DFT results

At the LDA level, Ca$_{6}$CoNiO$_{12}$Ti$_{2}$ in R32 shows a maximum local spin moment of 2.441 Bohr magnetons.

At the PBEsol level, K2MnF6 in Fm-3m shows a maximum local spin moment of 2.700 Bohr magnetons.

At the PBE level, Ni$_{3}$P$_{6}$Pb$_{2}$Si$_{3}$ in I$\bar{4}$3m shows a maximum local spin moment of 0.220 Bohr magnetons.

According to PBE, antifluorite Br$_{6}$K$_{2}$Re (+1% biaxial strain in the (111) plane) (remark: not the ground state) has a maximum local spin moment of 1.938 Bohr magnetons, a ΔE vs. the undeformed cell of 0.403 meV per atom and an average in-plane normal stress (+ tensile, − compressive) of 0.190 GPa.